First-principles data

Compound, Symmetry, System, Method, Remark, Result
(001)-oriented polar orthorhombic ZrO2 (space group Pca2_1) between short-circuited titanium-terminated TiN(111) electrodes, -, "8 cation planes thick, rock-salt TiN strained to fit the film, abrupt single-domain model, polarization counted from cubic fluorite, with 1/2 N added for each outermost cation at its top interface, polarized toward the top interface, at the interface that the polarization points toward", r2SCAN+rVV10, not checked against measurements; the film reconstructed here, maximum vertical offset Δz of the film's O from its outermost cations (positive toward the electrode) 1.58 angstrom
(0001) surface of β-Si3N4 terminated by Cl (6.0 nm⁻²) and NH (6.0 nm⁻²), -, "etch step (*N)2(*NH)SiCl + HF(g) + H2O(g) → (*N)2(*NH)SiF + HCl(g) + H2O(g) (HF replacing Cl, with H2O as the proton's relay), periodic slab with a lateral area of 1.50 nm²", HSE06-D3(BJ)//r2SCAN+rVV10, one edge is a state of the slab's back, position of the slab's lowest empty electronic level after the step and loss of any gaseous product (vacuum level set to zero) -2.09 eV
additional cobalt atom in the amorphous Zn2SiO4 matrix, -, "q = -1, E_F = E_g/2 above the VBM, average of the lowest-energy sites of all cells", r2SCAN+rVV10 on r2SCAN geometries, not checked against measurements; a learned potential made the glass, solution energy referenced to bulk Co 2.86 eV; solution energy relative to a free cobalt atom -2.04 eV
W(CO)6 on GaN(0001) with the top Ga atoms 75% NH2- and 25% NH3-covered, -, "adsorbed as the whole molecule, 0.95 per square nanometre", rev-vdW-DF2//r2SCAN+rVV10, not checked against measurements; the slab has an unscreened polarization field, "adsorption energy, defined as E(adsorbate/surface) − E(surface) − E(free adsorbate) -0.36 eV"
a-InGaO (In:Ga = 1:2), -, "O atom (of a hydroxyl; neighbours Ga at 1.90 Å (which has 4 O), Ga at 1.94 Å (4 O); H at 0.979 Å; 0.98 Å from the defect) at interstitial H (charge +1; as a hydroxyl; nearest metals Ga at 2.4 Å, Ga at 2.4 Å, Ga at 3.0 Å, Ga at 3.1 Å and In at 3.4 Å), 1 eV line broadening, absolute energy scale set by the measured peak of ZnO", r2SCAN with half a core hole, such values missed their lab check; a learned potential made the glass, O K-edge absorption onset at a cross section of 0.25 Mb 534.76 eV; spectral centroid E_c of the oxygen K-edge absorption in the range 528 to 548 eV 540.33 eV; energy of the 1st of 3 peaks in the oxygen K-edge X-ray absorption spectrum 538.0 eV; position of the 2nd of 3 oxygen K-edge absorption peaks 540.6 eV; energy position of peak 3 of 3 in the O K-edge absorption spectrum 543.7 eV
pristine Ni(111), -, "ordered monolayer of the thiol C12H10S (R-SH → RS* + ½ H2, R = biphenyl-4-yl), surface density 3.21 molecules per nm², 1 in each cell", rev-vdW-DF2, this kind of calculation missed its lab check, "molecular layer thickness, taken as the vertical distance from the uncoated surface's top atom to the layer's top atom, H not counted 7.6 angstrom"
SiH2CH3 at Si-terminated MoSi2(112) (tetragonal polymorph) precovered by 2.4 (CH3)3CN per nm², -, simulation cell of 1.65 nm² in the surface plane, r2SCAN+rVV10//rev-vdW-DF2, the same calculation in rev-vdW-DF2 missed its lab check on clean surfaces, "reaction energy to form it from the gases CH4, SiH4 and H2 -0.12 eV"
amorphous In-Zn oxide (In:Zn = 1:1), -, "Zn atom (bonded to 5 O at 1.90 to 2.34 Å), defect-free, quenched sample 5", r2SCAN with semicore states, such values missed their lab check; a learned potential made the glass, ⁶⁷Zn quadrupolar coupling constant C_Q 22.9 MHz
the aqueous cleavage of the Zr-O bond of Zr(OH)3-OZr(OH)3 (a cluster model of ZrO2) by acetic acid, -, "3 further explicit waters, etchant at 1 mol/L, a path on which the metal first binds the new group", ωB97M-V/C-PCM//B3LYP-D4, "this method missed its lab check; in ωB97M-V/SMD it lies below a neighboring minimum, so is no barrier from that side; includes the metal's uptake of water; the metal may hold too few waters; forms with a further bridge, which can be much lower, were left out", Gibbs free energy of the second transition state (H transfer) relative to the separated reactants at 25 °C -124.1 kJ mol⁻¹
the reaction HCHO* → CH2* + O* on Rh(111) precovered with 2.5 Me-amd per nm², -, "1.57 nm² cell, Me-amd: N,N'-dimethylacetamidinate", RPBE//rev-vdW-DF2, -, "forward barrier E_a,fwd, referenced to the adsorbed reactant 1.19 eV; reverse barrier referenced to the products adsorbed separately 1.25 eV"
orthorhombic TiSi2, Cmcm, "Cr diffusion via vacancies, substituting for Ti, with an Ti vacancy partner, cell setting a < c < b", RPBE on r2SCAN geometries, -, μ(Cr) at the transition state 1.28 μB
a 6-atom Ta cluster on monolayer MoTe2, -, unreacted with the surface, HSE06+D3(BJ)//r2SCAN+rVV10, the same calculation in r2SCAN+rVV10 missed its lab check; the program warned about an electronic state; the flat form isn't level, ΔE(upright or heaped − flat-lying) -2.91 eV
alpha-Al2O3, -, "interstitial W, net magnetization 0 μB (q = +6), 1 μB (q = +5), metastable geometry for q = +5", HISS, the same atoms are lower as another defect; one charge is never the lowest (negative U); an unsure charge correction; this method missed its lab check, ε(6+/5+) − E_v 0.65 eV; E_c − ε(6+/5+) 8.79 eV
"Si-doped GaSb (F-43m, 6.25% of Ga sites substituted, 1.1×10²¹ cm⁻³)", -, "non-SOC calculation, ordered array of charge-neutral dopants, undoped r2SCAN+rVV10 cell parameters", LAK on r2SCAN geometries, not checked against measurements; the sampled k-points may miss some valleys, electron Fermi energy referenced to the conduction band edge 0.600 eV
pristine Mo(110), -, "C atom (bonded to H and 2 C, and to Mo of the surface) of intact adsorbed HfCp(NMe2)3, adsorbed at an areal density of 0.89/nm²", r2SCAN on r2SCAN+rVV10 geometries, "partly dissociated, with a bond stretched by over 18%", Bader charge on C in the ground state -0.30 e; Bader charge of C with the core hole (hole charge included) -1.17 e; adsorbate's uptake of Bader electrons in response to core ionisation (overstates the charge transfer) 0.86
"germanium (100)-(2×1) surface passivated with one SH and one H per dimer, SH groups in a line on one side of the dimer row", -, "reaction S-H* + WF6 → S-WF5* + HF (first ligand exchange), 1.28 nm² slab cell", r2SCAN+rVV10, not checked against measurements, "adsorption energy prior to reaction, negative for binding -0.34 eV; reaction energy with both reactants and products at infinite separation 0.28 eV; energy change from separated reactants to products still adsorbed on the surface 0.06 eV; energy cost of desorbing the gaseous product from the surface 0.22 eV"